Simulation summary

HISS predicts that a neutral Hf-site vacancy (site 1 of 2) in Al₃Ta₂Hf₄C₃ (C2/c) (supercell size: 24 atoms) has a N(E) within ~0.4 eV of EF of 0.316 states/eV per atom. HSE06 predicts that a Zn-for-In substitution in GaIn₂Mg₆ (P-62m) (1 out of 6) (remark: doubtful) has a N(E) within ~0.4 eV of EF of 0.270 states/eV per atom. PBEsol predicts that a neutral Cu-site vacancy in Al₄Cu₂Ni (I4/mmm) (supercell size: 28 atoms) has a N(E) within ~0.4 eV of EF of 0.270 states/eV per atom. vdW-DF3-opt2 predicts that InCu₄Pd (F-43m) has a N(E) within ~0.4 eV of EF of 0.364 states/eV per atom. HSE06 gives a Cd-for-Mg substitution (site 2 of 3) in Ga₃InMg₄Ba₂ (P-4m2) (1 out of 16) a N(E) within ~0.4 eV of EF of 0.514 states/eV per atom. HSE06 gives a Fe-for-Cu substitution in CuRhHf₄ (P4/mmm) (1 out of 4) a N(E) within ~0.4 eV of EF of 0.520 states/eV per atom. HSE06 predicts that neutral Pt on the Ti site (6-fold site) in PtTi₆Ge₂ (P-62m) (supercell size: 27 atoms) has a N(E) within ~0.4 eV of EF of 0.644 states/eV per atom. r2SCAN+rVV10 gives neutral Hf on the Fe site in PdFe₄Hf (F-43m) (supercell size: 24 atoms) a N(E) within ~0.4 eV of EF of 0.711 states/eV per atom, a spin polarization near the Fermi level of -44.68 %, a total spin moment per cell of 33.91 μ_B and a highest spin moment of any atom of 2.641 μ_B. PBEsol predicts that a Cd-for-Mg substitution (next to 12 Cu and 4 Mg) in Cu₈Mg₃Sr (P3m1) (1 out of 9) has a N(E) within ~0.4 eV of EF of 0.345 states/eV per atom. MS-B86bl gives SnInZr₂ (P4/mmm) a N(E) within ~0.4 eV of EF of 0.537 states/eV per atom. HSEsol gives a N-for-C substitution (site 1 of 2) in GaTa₄C₃ (P6₃/mmc) (doped with 5.56% nitrogen) a N(E) within ~0.4 eV of EF of 0.255 states/eV per atom. optPBE-vdW predicts that a neutral Ge-site vacancy in ZnPdLaGe₂ (I-4m2) (supercell size: 25 atoms) has a N(E) within ~0.4 eV of EF of 0.401 states/eV per atom. PBEsol predicts that a neutral Pt-site vacancy (5-fold site) in Pt₃RuSr₂Ge₄ (P-4m2) (supercell size: 30 atoms) has a N(E) within ~0.4 eV of EF of 0.419 states/eV per atom. r2SCAN+SOC predicts that a neutral Hf-site vacancy in NbTa₂HfC₄ (Pmm2) (supercell size: 32 atoms) has a N(E) within ~0.4 eV of EF of 0.266 states/eV per atom. PBEsol gives a Ta-for-Co substitution in CsCl-type cobalt monosilicide (Pm-3m) (1 out of 16) a N(E) within ~0.4 eV of EF of 0.627 states/eV per atom, a spin polarization near the Fermi level of -23.82 %, a total spin moment per cell of 7.224 μ_B and a highest spin moment of any atom of 0.711 μ_B. SOGGA predicts that a neutral interstitial Xe atom in YSr₂S₃ (P-3m1) (supercell size: 24 atoms) has a N(E) within ~0.4 eV of EF of 0.249 states/eV per atom. HSE06 predicts that Mn substituting for Pd in PdAuIn2 (P4/mmm) (1 in 8) has a N(E) within ~0.4 eV of EF of 0.247 states/eV per atom, a spin polarization near the Fermi level of -7.66 %, a total spin moment per cell of 3.844 μ_B and a highest spin moment of any atom of 4.354 μ_B. HISS predicts that GaAl₅Ni₄Pt₂ (Imm2) (intermediate pair) has a N(E) within ~0.4 eV of EF of 0.283 states/eV per atom. HSE06 gives Bi2Te3-type indium sesquitelluride a N(E) within ~0.4 eV of EF of 0.220 states/eV per atom. r2SCAN predicts that a Ti-for-Hf substitution in InCuNiHf (F-43m) (1 out of 8) has a N(E) within ~0.4 eV of EF of 0.414 states/eV per atom. HSE06 gives a Ga-for-Si substitution (6-fold site) in Pt₂Si₃ (P6₃/mmc) (1 out of 24) a N(E) within ~0.4 eV of EF of 0.231 states/eV per atom. HISS+SOC gives Sn substituting for Si in La2Fe2GeSi (P4mm) (1 in 4) (remark: doubtful: the cells may be in different spin or electronic states, so their differences needn't come from the stated change) a N(E) within ~0.4 eV of EF of 0.537 states/eV per atom. PBEsol gives an Au-for-Zn substitution in ZnAg₃Y₄ (P4/mmm) (1 out of 4) a N(E) within ~0.4 eV of EF of 0.847 states/eV per atom. r2SCAN predicts that Sc3Cu (Immm) has a N(E) within ~0.4 eV of EF of 1.079 states/eV per atom.